First-principles data

At the PET-OMAD-S+D3(BJ) (machine-learned potential) level, TiCdSO6 (space group P312, trigonal) shows a Hill-averaged shear modulus GH of 57.16 GPa, a modulus of elasticity (Hill average) of 151.8 GPa, a single-crystal elastic constant C11 of 306.0 GPa, a single-crystal elastic constant C12 of 171.8 GPa, a single-crystal elastic constant C13 of 72.21 GPa and a single-crystal elastic constant C33 of 177.6 GPa.
According to MACE-MPA-0 (machine-learned potential), Mg2Si2PSb3 (space group C2, monoclinic) has a Hill-averaged shear modulus GH of 16.60 GPa, a modulus of elasticity (Hill average) of 44.93 GPa, a polycrystalline Poisson's ratio ν (Hill average) of 0.353, a polycrystalline longitudinal sound velocity of 4.422 km s⁻¹, a vt (polycrystal) of 2.106 km s⁻¹ and a Debye temperature ΘD from the average sound velocity of 232.8 K.
According to PBEsol, Ac4Se3SBr4 (space group I-42m) has a Hill-averaged shear modulus GH of 14.54 GPa, a modulus of elasticity (Hill average) of 39.53 GPa, a highest phonon frequency at q = 0 for the cell used in the calculation of 227.8 cm^-1, an E_mix (ref. AcSBr and AcSeBr, both P4/nmm) of 3.750 meV per atom, a polycrystalline Poisson's ratio ν (Hill average) of 0.359 and a polycrystalline longitudinal sound velocity of 3.217 km s⁻¹.
At the PET-OMAD-S (machine-learned potential) level, Pd7Ti (space group I4/mmm, tetragonal) shows a Hill-averaged shear modulus GH of 66.74 GPa, a modulus of elasticity (Hill average) of 179.5 GPa, a single-crystal elastic constant C11 of 246.0 GPa, a single-crystal elastic constant C12 of 162.2 GPa, a single-crystal elastic constant C13 of 167.5 GPa and a single-crystal elastic constant C33 of 250.0 GPa.
At the PET-OMAD-S (machine-learned potential) level, AlZr4Ge (space group I422, tetragonal) shows a Hill-averaged shear modulus GH of 51.65 GPa, a modulus of elasticity (Hill average) of 131.6 GPa, a single-crystal elastic constant C11 of 154.0 GPa, a single-crystal elastic constant C12 of 61.97 GPa, a single-crystal elastic constant C13 of 74.40 GPa and a single-crystal elastic constant C33 of 144.9 GPa.
According to SevenNet-l3i5 (machine-learned potential), La3ZnO (space group Pm-3m, cubic) has a Hill-averaged shear modulus GH of 18.11 GPa, a modulus of elasticity (Hill average) of 48.88 GPa, a single-crystal elastic constant C11 of 86.06 GPa, a single-crystal elastic constant C12 of 38.41 GPa, a single-crystal elastic constant C44 of 15.05 GPa and a polycrystalline Poisson's ratio ν (Hill average) of 0.350.
At the r2SCAN level, BiMo3 (space group Pm-3n, cubic) shows a Hill-averaged shear modulus GH of 77.76 GPa, a modulus of elasticity (Hill average) of 207.8 GPa, a single-crystal elastic constant C11 of 337.6 GPa, a single-crystal elastic constant C12 of 147.8 GPa, a single-crystal elastic constant C44 of 68.06 GPa and a polycrystalline Poisson's ratio ν (Hill average) of 0.336.
According to SevenNet-l3i5+D3(BJ) (machine-learned potential), ZrAg3LiSe4 (space group P-43m, cubic) has a Hill-averaged shear modulus GH of 10.80 GPa, a modulus of elasticity (Hill average) of 29.28 GPa, a single-crystal elastic constant C11 of 52.95 GPa, a single-crystal elastic constant C12 of 23.92 GPa, a single-crystal elastic constant C44 of 8.85 GPa and a polycrystalline Poisson's ratio ν (Hill average) of 0.355.